Li2GeWO6 (P4/m) by r2SCAN+rVV10 -> ΔEf -2.11 eV per atom
Tl2CrF5 (Cmcm) by PBE+U -> ΔEf -2.58 eV per atom
CaCuSnO4 (I4mm) by WC (remark: doubtful: it includes the strain energy of another functional's geometry) -> ΔEf -1.59 eV per atom
Fe2Pt (R32) by MACE-MPA-0 (machine-learned potential) -> ΔEf -0.08 eV per atom
Ta2CSi (R-3m) by PBE -> ΔEf -0.42 eV per atom
Ti2Nb2VN5 (I4mm) by LAK (remark: doubtful: it includes the strain energy of another functional's geometry) -> ΔEf -1.34 eV per atom
ordered AgAl0.5Ga0.5S2 (I-4) by MS2 -> ΔEf -0.65 eV per atom
PbCaNb2O6 (P4/mmm) by LDA (remark: doubtful: it includes the strain energy of another functional's geometry) -> ΔEf -2.77 eV per atom
Ta2O5 (Pmm2) by LAK (remark: doubtful: it includes the strain energy of another functional's geometry) -> ΔEf -3.18 eV per atom; vs measured: Ta2O5 (phase not stated): formation enthalpy -488.8 kcal/mol (298 K, combustion calorimetry)
Sb2STe2 (Cm) by rev-vdW-DF2 -> ΔEf -0.14 eV per atom
Ge3SSeTe (Cm) by revPBE (remark: doubtful: it includes the strain energy of another functional's geometry) -> ΔEf -0.13 eV per atom
KLaMn2O6 (P4/mmm), spins ferromagnetic by PBE (remark: doubtful: it includes the strain energy of another functional's geometry) -> ΔEf -2.17 eV per atom